With r²SCAN, we obtain for strontium nickelate [R-3m] an E_form of -1.85 eV per atom. Calculations on LaCrSe₃ [Cmcm] with r²SCAN yield an E_form of -1.57 eV per atom. Calculations on LuCuFeO₄ [Cm] with r2SCAN+U yield an E_form of -2.17 eV per atom. With r²SCAN, we obtain for LiLaB₂O₅ [C2] an E_form of -2.95 eV per atom. With r2SCAN+rVV10, we obtain for Rb2Pt3Se4 [Fmmm] an E_form of -0.76 eV per atom. With r2SCAN+U, we obtain for ZnFeTiO4 [Imma] an E_form of -2.32 eV per atom. With r²SCAN, we obtain for Ra₂AuAs [Fm-3m] an E_form of -1.01 eV per atom. Calculations on Ca₂ZrTeO₆ [P2₁] with r²SCAN yield an E_form of -2.74 eV per atom. With r²SCAN, we obtain for NaTmS2 [R-3m] an E_form of -2.16 eV per atom. Calculations on vacancy-ordered double perovskite Cs₂PdI₆ with r2SCAN+rVV10 yield an E_form of -0.94 eV per atom. Calculations on Ga₃P₄H₃ [Cm] with r²SCAN yield an E_form of -0.26 eV per atom. With GGA-PBE, we obtain for Rb₂Mn₃Se₄ [Ibam] an E_form of -0.83 eV per atom. Calculations on LaIrC₂ [P4₁] with GGA-PBE yield an E_form of -0.30 eV per atom. Calculations on RbSn [P4₂/nnm] with r²SCAN yield an E_form of -0.18 eV per atom. Calculations on CsCl-type lead(II) telluride with r2SCAN+rVV10 yield an E_form of -0.24 eV per atom. In the lab, PbTe (Fm-3m) shows a formation enthalpy of -70.7 kJ/mol (298 K). Calculations on Gd₄Cu₂S₇ [C2/m] with GGA-PBE yield an E_form of -1.62 eV per atom. Calculations on TaNi3 [I4/mmm] with GGA-PBE yield an E_form of -0.33 eV per atom. Calculations on RbLu2F7 [C2/m] with r2SCAN+rVV10 yield an E_form of -4.11 eV per atom. With r²SCAN, we obtain for CeCo₄P₂ [Cmmm] an E_form of -0.63 eV per atom. With r2SCAN+rVV10, we obtain for Ca₂CoO₂Br₂ [I4/mmm] an E_form of -2.25 eV per atom. Calculations on RbBaSi4 [C2221] with r²SCAN yield an E_form of -0.13 eV per atom. With r²SCAN, we obtain for AgTaB₂O₆ [Pmn2₁] an E_form of -2.39 eV per atom. With r²SCAN, we obtain for Ir₂MnAl [Pm-3m] an E_form of -0.74 eV per atom. Calculations on tetragonal barium titanium oxide [P4mm] with GGA-PBE yield an E_form of -3.10 eV per atom. As measured, it has a formation enthalpy of -1659.8 kJ/mol, or -3.4405 eV/atom (298 K).